BEEF-vdW on rev-vdW-DF2 geometries predicts that an ordered monolayer of the silanetriol C12H28O3Si (O-H* + R-Si(OH)3 → O-Si(OH)2R* + H2O, R = dodecyl) on hydroxylated monoclinic ZrO2(-111) with 4.5 bridging OH per nm² (remark: not checked against measurements; the silanes aren't cross-linked; a small difference, which magnifies errors; at one density or more, includes a rearrangement of the surface; at one density or more, protons moved, so the layer isn't quite the equation's product) has an incremental reaction energy per added molecule (2.25 → 4.51 nm⁻², negative if exothermic) of -0.3 eV.

HSE06 predicts that platinum in an interstitial position in alpha-CaF2 has a distance between Pt and its nearest neighbor F in the +2 charge state of 2.01 Å, a distance between Pt and its nearest neighbor F in the +1 charge state of 2.24 Å, a distance between Pt and its nearest neighbor F in the 0 charge state of 1.98 Å and a distance between Pt and its nearest neighbor Ca in the -2 charge state of 2.51 Å.

DD-PBE0 on HSE06 geometries gives a defect pair of a silicon substitutional on hafnium and an indium substitutional on hafnium in m-HfO2 (charge 0, spin 1/2, about C1 symmetry, nucleus: Si with 5 O at 1.67 to 1.84 Å, part of the defect, 1.73 Å from the atom with the most spin) (remark: a lower, rearranged state exists; the isotropic part lacks core polarization) an isotropic HFCC of ²⁹Si of 19.9 MHz and an anisotropic part b of the silicon-29 hyperfine interaction (where A∥ = a + 2b) of -0.48 MHz.

r2SCAN+rVV10 predicts that the band of the Si-O stretch of OH bonded to In and Si (one mode per cell) at the reacting site after the step O-SiMe3* + InMe3 → O-InMe2* + SiMe4 (earlier: SiMe3(NMe2) binds at O-H and loses NMe2 as HNMe2) on α-cristobalite SiO2(101) with 4.9 single silanols per nm² (1.6 nm² cell) (remark: not checked against measurements; the product may have lower forms) has an infrared intensity I_⊥ (per cell, field perpendicular to the surface plane) of 61 km/mol.

r²SCAN gives a defect pair of a zinc substitutional on gallium and a silicon substitutional on gallium in β-Ga2O3 (space group C2/m) (charge 0, at a 4-fold site of Ga, C1 symmetry, local vibrational mode: the highest of 4, mainly a stretch of O-Si) (remark: its lab check passed, but had no case like this) a harmonic vibrational frequency shift on substituting ³⁰Si for the defect's ²⁸Si of -11.8 1/cm and a ¹⁶O → ¹⁸O isotope shift of the harmonic frequency for an O atom 1.62 Å from the defect Si atom of -27.7 1/cm.

PBEsol on HSE06 geometries gives a defect pair of a scandium substitutional on gallium and an iron substitutional on gallium in α-GaN (charge 0, spin 5/2, about C1 symmetry, nucleus: Ga with 4 N at 1.93 to 1.96 Å, 3.21 Å from the atom with the most spin) (remark: the isotropic part lacks core polarization) an isotropic hf interaction constant a of ⁶⁹Ga of 10.8 MHz and an anisotropic part (A∥ − a_iso)/2 of the ⁶⁹Ga hyperfine interaction of 1.35 MHz.

HSE06 gives Re on Bi's site in BiSbTe3 (space group P2/m) (an ordered alloy) a distance between Re and its nearest neighbor Te in the +1 charge state of 2.74 Å, a distance of the Re atom from the lattice site, charge +1 of 0.29 Å, a distance between Re and its nearest neighbor Te in the 0 charge state of 2.70 Å and a distance of the Re atom from the lattice site, charge 0 of 0.27 Å.

HSE06 on r2SCAN geometries gives an In atom (bonded to 6 O; 2.71 Å from the defect) at interstitial H (charge +1; as a hydroxyl; nearest metals Zn at 2.4 Å, In at 2.6 Å, In at 2.7 Å, In at 3.0 Å and In at 3.1 Å) in amorphous oxide of In and Zn in the atomic ratio 5:1 (remark: such values missed their lab check, which had only other elements; a learned potential made the glass) a ¹¹⁵In C_Q of 202 MHz.

r²SCAN gives ZnO (P63mc) with Br on 1.39% of the O sites (5.9×10²⁰ cm⁻³) (periodic array of neutral dopants, at the undoped r2SCAN lattice) (remark: not checked against measurements) a change in the Fermi level's height above the CBM on including SOC (rigid bands of the undoped host filled with as many electrons) of 0.000 eV.

RPBE on rescaled r2SCAN geometries predicts that the Si_Mo-O_i pair in Mo (space group Im-3m) (supercell: 108 sites, separation: 1.73 Å, shared host neighbors: none, Mo neighbors of O: 5) (remark: not checked against measurements; the interaction reaches far, so further shells and periodic images may matter) has a pair binding energy (positive when binding is favorable) of 0.791 eV.

LDA gives Si,Ce co-doped antipolar orthorhombic Pbca ZrO2 with 3.12% Si and 3.12% Ce on the cation sites (zero stress, one Zr30SiCeO64 special quasirandom structure (SQS)) (remark: not checked against measurements) a total energy difference with respect to the polar Pca2_1 polymorph of 2.1 meV per formula unit.

r2SCAN ΔSCF on r2SCAN+rVV10 geometries gives a surface O atom (bonded to H and Zn, and to In of the adsorbate; donating an H bond to O; 0.6 Å above the adsorbate-free surface's top heavy atom) beside the adsorbed product of the step O-H* + In(NMe2)3 → O-In(NMe2)2* + HNMe2 on hydroxylated (0001) surface of wurtzite ZnO with 5.6 bridging OH groups per nm² (adsorption density 0.92 nm⁻²) (remark: its lab check passed, but had no case like this; the slab has an unscreened polarization field; the slab's own field lowers the top's lines by roughly 0.2 eV against the substrate's; the product may have lower forms) a binding energy E_b of the oxygen 1s level with respect to the vacuum level of the surface without adsorbates (calibrated to one measured line) of 534.11 eV, an O 1s BE shift from the substrate signal of 0.83 eV and an initial-state component of the O 1s binding energy shift with respect to the substrate line of -0.10 eV.